Calculated properties

crystal  system  functional  remark  Bader charge on Ga in the ground state [e]  net Bader charge of the core-ionized gallium atom, core-hole charge included [e]
fluorinated β-Ga2O3(010) with 2.9 terminal F/nm² and 8.7 bridging F/nm²  surface Ga atom (bonded to 5 O and F; 2.9 Å below the adsorbate-free surface's top heavy atom) beside reacted SiMe3Cl (split into C3H9Si (on F) and Cl (on Ga)), coverage 0.73 per nm²  r²SCAN on r²SCAN+rVV10 geometries  the surface is metastable, as it has a lower form; other products may be lower  2.02  2.44